With GGA-PBEsol, we obtain for MnNiO2 [No. 65] (at a pressure of 4 GPa) (remark: doubtful) a unit cell dimension a of 5.952 Å, an avg. NN distance rNN of 2.070 Å, a shortest Ni–neighbor distance in the first coordination shell of 2.064 Å and a longest Ni–neighbour distance in the first coordination sphere of 2.121 Å.
Calculations on Fe3PtNi2 [No. 156] with EAM (force field) (remark: without LO-TO splitting) yield a top zone-centre optical mode of 290 cm^-1.